Calculated properties

Formula	Space group	System	Functional	Remark	Result
cubic Ge1 Mo1 Ru1	F4̄3m, #216	-	HSE06	-	computed VBM–CBM gap 0.11 eV
LiAgAl2Te4	I-4	-	DD-RSH-CAM with spin-orbit coupling	-	computed VBM–CBM gap 3.01 eV
tetragonal Ga5 Te8 Tl1	I4̄m2, #119	(301)-oriented surface	r2SCAN+rVV10	perhaps lowered by a distortion	γ_surf 0.38 J/m²
hexagonal B1 Ge2 Os3 Sc3	P6̄, #174	-	r2SCAN	-	formation energy -0.58 eV per atom
Sc4TiO8	Amm2	-	r2SCAN	-	cell volume per atom 12.9 Å^3/atom
tetragonal Ag2 Be1 Si1 Te4	I4̄, #82	-	HSE06	-	computed minimum direct band gap 1.90 eV; density 5.65 g/cm3; energy relative to competing phases -9 meV/atom
monoclinic Nb1 O6 Ti1 V1	P2₁, #4	-	r2SCAN	without LO-TO splitting	maximum zone-center phonon frequency (no LO-TO splitting) 822 cm^-1
hexagonal Al1 C3 Si3	P6₃/mcm, #193	-	r2SCAN	-	computed VBM–CBM gap 0.00 eV